FeCl2(10-14), reaction Fe* + 2 Cl* + 2 CH3CN(g) → Fe vacancy + FeCl2(CH3CN)2(g) at a top Fe atom (originally bonded to 5 Cl), 1.50 nm² cell by r2SCAN+rVV10 (remark: not checked against measurements; includes a rearrangement of the surface; the vacancy's form may be peculiar to r2SCAN+rVV10) -> net reaction energy per atom removed 0.46 eV
a bilayer of GaSe-type GaInSe2 (Se-Ga-In-Se from the bottom) in AbbA CbbC stacking, sites lettered from the bottom, anions in capitals by HSE06-D3(BJ) on r2SCAN+rVV10 geometries (remark: not checked against measurements; sensitive to the layer spacing, which this method didn't relax) -> relative stacking energy (reference: AbbA BaaB) -5.72 meV per unit cell
splitting of surface-bound SiHCl<sub>3</sub> into adsorbed SiCl<sub>3</sub> and one hydrogen adatom on the silicon-terminated (112) face of tetragonal MoSi<sub>2</sub> precovered with 8.1 chlorine atoms per square nanometer, cell cross-section 1.24 nm^2 by rev-vdW-DF2 (remark: the layer has a lower arrangement that the search missed; the surface itself rearranges; the layer rearranges into a higher form than its reference, and a lower one may exist; may include a further rebuilding of the surface) -> length of the breaking Si-H bond in the transition state 1.77 Å, modulus of the imaginary harmonic frequency of the transition structure on a rigid slab 614 cm⁻¹, net atomic Bader charges summed over the adsorbate in the transition state -0.26 e, ZPE difference between transition state and initial state -0.09 eV
reaction Rh(C2H4)2(Cp)* → Rh(C2H4)(Cp)* + C2H4* on Rh(211) precovered with 11.2 H per nm², cell cross-section 1.78 nm^2 by r2SCAN+rVV10//rev-vdW-DF2 (remark: the same calculation in rev-vdW-DF2 missed its lab check on clean surfaces' barriers; an adsorbate's ring lies on the surface, and has nearly left its metal; an adsorbed state may be short-lived; the slab's lower magnetic state isn't used; further bonds break past the saddle) -> activation barrier relative to the adsorbed reactant 0.01 eV
individual Ag atom on the (110) surface of Ir by RPBE (remark: the same calculation in r2SCAN+rVV10 missed its lab check on barriers) -> lowest hopping diffusion barrier 0.357 eV, hopping diffusion barrier E<sub>hop</sub> along the next-easiest direction after the easiest 0.671 eV, barrier for replacement of a surface-layer atom by the adatom (exchange process) 1.289 eV
amorphous InGaZnO_x (In/Ga/Zn molar ratio 4/1/1), metal with a share of the trapped electrons at an O vacancy (charge 0) by r2SCAN ΔSCF (remark: not checked against measurements; a learned potential made the glass; some sites may ionize in a larger cell; some sites aren't minima in HSE06; some sites include a lasting rearrangement of the glass) -> mean shift in In 3d core-electron binding energy (ΔCEBE) across 36 sites where the atom is indium, measured from that element's average in the defect-free film -0.24 eV, lowest In 3d binding energy shift among 36 In sites with respect to the In average in the defect-free film -0.59 eV, shift in In 3d core-electron binding energy (ΔCEBE) from the In average of the film without defects, maximum of 36 indium sites 0.23 eV, 1σ spread of the In 3d core-level binding-energy shift over 36 sites where that atom is In 0.21 eV, avg. ΔBE(In 3d) (5 sites bonded to 3 O, vs. mean In BE of the defect-free film) -0.12 eV, avg. ΔBE(In 3d) (24 sites bonded to 4 O, vs. mean In BE of the defect-free film) -0.28 eV
bare Pt(111), ordered monolayer of the carboxylic acid C13H10O2 (R-COOH → RCOO* + ½ H2, R = biphenyl-4-yl), 3.75 molecules per nm², 1 per cell by rev-vdW-DF2 (remark: this kind of calculation missed its lab check) -> SAM thickness (uncoated surface's top atom to molecules' top atom, H atoms excluded) 10.2 Å
the reactant complex of the gas-phase oxygen transfer IrCp + N2O → IrOCp + N2, triplet by ωB97X-D3(BJ) -> ΔS(298 K, 1 bar) relative to separated reactants -148.3 J/(mol K), Ir···N separation in the shorter of the additional bonds joining the reactants 1.84 Å, Mayer bond order of the shorter additional Ir-N bond between the two reactants 1.29, length of the longer additional bond between the reactants (Ir-N) 3.02 Å, MBO(Ir–N) for the longer additional inter-reactant bond 0.14, q<sub>Hirshfeld</sub> (first reactant fragment) 0.21 e
8-formula-unit perovskite BaTiO<sub>3</sub> cell containing 2 K substituted for Ba and 1 vacant O site, most stable configuration found, fully relaxed cell, monoclinic Cm, pseudocubic a ≤ b ≤ c, monodomain, constant strain, T = 0 K by LDA (remark: the same calculation in r2SCAN+rVV10 missed its lab check; the cell is polar, so this may be a frozen ferroelectric's response) -> lowest principal static dielectric constant 31.6, intermediate principal value of the static permittivity tensor 70.4, highest principal value of the static permittivity tensor 92.0
a Si vacancy with added 3 H near the interface of pseudomorphic Si0.75Ge0.25 on Si(001), 3.4 Å into the Si from interface 1 by TASK (remark: one site in one model; one charge is only metastable; the same calculation in HSE06 missed its lab check) -> E<sub>t</sub> − E<sub>v</sub> (+1/0), Si<sub>0.75</sub>Ge<sub>0.25</sub> -0.23 eV
V_O + H near the interface of a-Al<sub>2</sub>O<sub>3</sub> on a-InGa<sub>3</sub>Zn<sub>2</sub>O<sub>8</sub>, a-Al<sub>2</sub>O<sub>3</sub> side of interface 1, d = 2.0 Å by HISS (remark: one site in one model; the defect moves or rebonds away from this site; an unsure charge correction; a lower structure may be missing; the passivant doesn't stay bonded at the defect; includes a wider rearrangement of the stack; not checked against measurements) -> E<sub>bind</sub> of H (isolated-atom reference, positive = stable against loss of the atom), E<sub>F</sub> at the amorphous InGa<sub>3</sub>Zn<sub>2</sub>O<sub>8</sub> VBM 6.21 eV, binding energy with respect to atomic H (positive = exothermic binding) at E<sub>F</sub> = E<sub>V</sub> + E<sub>g</sub>/2 of amorphous InGa<sub>3</sub>Zn<sub>2</sub>O<sub>8</sub> 4.30 eV, binding energy of H relative to a free H atom (positive if bound), Fermi level at the CBM of amorphous InGa<sub>3</sub>Zn<sub>2</sub>O<sub>8</sub> 2.40 eV
β-Si<sub>3</sub>N<sub>4</sub>(0001) functionalized with 6.0 NH<sub>2</sub> and 6.0 NH per square nanometer, reaction N-H* + N-B(NH2)2* → (N)2B(NH2)* + NH3 (condensation; following N-H* + BCl3 → N-BCl2* + HCl and then N-BCl2* + NH3 → N-BCl(NH2)* + HCl and then N-BCl(NH2)* + NH3 → N-B(NH2)2* + HCl; the grafted B is bonded to one NH of the surface), slab area 1.50 nm² per cell by HSE06-D3(BJ)//r2SCAN+rVV10 with a CCSD(T) cluster correction (remark: not checked against measurements) -> energy of the separated products relative to the initial state 0.99 eV, ΔE<sub>rxn</sub> to the adsorbed products, prior to product desorption 1.09 eV
*HfI<sub>3</sub> → *HfI<sub>2</sub> + *I on the Hf/N-terminated HfN(100) facet by harmonic transition-state theory on rev-vdW-DF2 (remark: this method missed its lab check on barriers) -> log10 of the forward rate constant in s⁻¹ at 200 °C 10.4, log10 of the forward rate constant in s⁻¹ at 300 °C 10.7, log10 of the forward rate constant in s⁻¹ at 400 °C 11.0, log10 of the reverse rate constant in s⁻¹ at 300 °C, per site at unit coverages 9.9
reaction SiH3CH3* → SiH2CH3* + H* on Si-terminated MnP-type RhSi(011) (axes b < a < c) precovered with 4.4 PF3 per nm², cell cross-section 1.58 nm^2 by optB88-vdW//rev-vdW-DF2 (remark: not checked against measurements) -> energy of reaction with all species adsorbed separately -0.32 eV
amorphous InGaZnO_x (In/Ga/Zn molar ratio 2/3/1), O atom (neighbours Zn at 1.96 Å (which has 4 O), In at 2.11 Å (5 O), In at 2.23 Å (6 O), In at 2.46 Å (5 O); 2.14 Å from the defect) at an O vacancy (charge +2; the missing O was bonded to 2 In and 1 Ga; nearest metals In at 1.7 Å, Ga at 2.1 Å, In at 2.5 Å, Ga at 2.8 Å and Zn at 3.0 Å) by LAK ΔSCF on r2SCAN geometries (remark: not checked against measurements; a learned potential made the glass; includes a lasting rearrangement of the glass; without the cell's charged background, about 0.2 eV higher per unit of positive charge) -> core-electron binding energy shift ΔCEBE of O 1s from the O mean in the defect-free film 0.61 eV
quartz-type GeO<sub>2</sub>, C<sub>O</sub>–Va<sub>O</sub> complex, most stable configuration on the diffusion path by HSE06 (remark: a rival form or path lies close; not checked against measurements) -> lowest principal elastic dipole moment at charge -2 and E<sub>F</sub> = E<sub>v</sub> (positive sign: defect expands the lattice) -8.6 eV, intermediate principal value of the elastic dipole tensor (positive = expansive) for charge state -2, Fermi level at the VBM -6.6 eV, largest elastic dipole eigenvalue at charge -2, Fermi energy at the valence-band maximum (positive if the lattice expands) 3.4 eV